First-principles data

We ran DFT (r2SCAN) on GdRhZn (space group Pnma, #62) and found that its net magnetic moment μ is 0.00 Bohr magnetons per atom.
We ran DFT (r2SCAN) on LiMnUS4 (space group Imma, #74) and found that its net magnetic moment μ is 0.86 Bohr magnetons per atom.
When Li4AlCr3O8 (space group P-1) is calculated with r2SCAN+U, the net magnetic moment μ is 0.00 Bohr magnetons per atom.
When NiIr (space group Pnma, #62) is calculated with DFT (r2SCAN), the net magnetic moment μ is 0.27 Bohr magnetons per atom.
We ran DFT (r2SCAN) on Na4(O2)F5 (space group C2/m, #12) and found that its net magnetic moment μ is 0.09 Bohr magnetons per atom.
We ran r2SCAN+U on CsNiO2 (space group C2/m, #12) and found that its net magnetic moment μ is 0.25 Bohr magnetons per atom.
When CaLaFe2O6 (space group P21/m, #11) is calculated with r2SCAN+U, the net magnetic moment μ is 0.40 Bohr magnetons per atom.
When CoRh5Ir4 (space group P4/mmm, #123) is calculated with DFT (r2SCAN), the net magnetic moment μ is 0.00 Bohr magnetons per atom.
We ran DFT (r2SCAN) on CaGaTeO6 (space group P-31c, #163) and found that its net magnetic moment μ is 0.11 Bohr magnetons per atom.
We ran DFT (r2SCAN) on Hf2Ni9Al (space group P4/mmm, #123) and found that its net magnetic moment μ is 0.04 Bohr magnetons per atom.
When Fe3Al8 (space group C2/c, #15) is calculated with DFT (r2SCAN), the net magnetic moment μ is 0.00 Bohr magnetons per atom.
We ran r2SCAN+U on CaVO2 (space group R-3m, #166) and found that its net magnetic moment μ is 0.00 Bohr magnetons per atom.
When In2Rh2O7 (space group Fd-3m, #227) is calculated with DFT (r2SCAN), the net magnetic moment μ is 0.18 Bohr magnetons per atom.
When La5PtSb2 (space group Pbam, #55) is calculated with r2SCAN+rVV10, the net magnetic moment μ is 0.00 Bohr magnetons per atom.
When Ti6Mn5Au (space group Immm, #71) is calculated with DFT (r2SCAN), the net magnetic moment μ is 0.52 Bohr magnetons per atom.
We ran r2SCAN+rVV10 on BaPa2Se5 (space group I4/mcm, #140) and found that its net magnetic moment μ is 0.25 Bohr magnetons per atom.
When YRhSb2 (space group P4/nmm) is calculated with DFT (r2SCAN), the net magnetic moment μ is 0.10 Bohr magnetons per atom.
We ran DFT (r2SCAN) on MgCo5Zn7 (space group Imm2, #44) and found that its net magnetic moment μ is 0.55 Bohr magnetons per atom.
We ran r2SCAN+rVV10 on La5Ru2Te2 (space group Cmce, #64) and found that its net magnetic moment μ is 0.04 Bohr magnetons per atom.
We ran DFT (r2SCAN) on Nb2CrCo3 (space group R-3m, #166) and found that its net magnetic moment μ is 0.00 Bohr magnetons per atom.
We ran r2SCAN+U on NiInGaO4 (space group Imma) and found that its net magnetic moment μ is 0.00 Bohr magnetons per atom.
We ran DFT (r2SCAN) on Mg3CoNi2 (space group Fd-3m, #227) and found that its net magnetic moment μ is 0.41 Bohr magnetons per atom.
We ran DFT (r2SCAN) on RhPd2Au (space group R-3m) and found that its net magnetic moment μ is 0.50 Bohr magnetons per atom.
When Co3Fe(PO4)4 (space group Pm, #6) is calculated with r2SCAN+U, the net magnetic moment μ is 0.04 Bohr magnetons per atom.